Simulation summary

At the HSE03 level, rhombohedral CdGaSbS in R3m, No. 160 (-2.4% biaxial strain parallel to (11-20)) shows a computed band gap Eg of 0.70 eV.
At the HSE06 level, tetragonal AlBAs2 in P-4m2, No. 115 (+1.5% (001) biaxial strain, out-of-plane dimension fixed) shows a computed band gap Eg of 1.22 eV.
According to HSEsol, rhombohedral In2Ga5Sb7 in R3m, No. 160 has a computed band gap Eg of 0.42 eV.
According to HISS+SOC, tetragonal LaZr2Ni in P4/mmm, No. 123 has a computed band gap Eg of 0.00 eV.